crystal & space group & functional & lowest optical phonon at the zone centre (negative if imaginary) [cm⁻¹] & electron-phonon coupling constant λ & electrons' mean free path at 300 K [nm] \\
\hline
TiTaPtAl5 & Pmm2 & DFT-PBEsol & 91.87 & 0.299 & 6.553 \\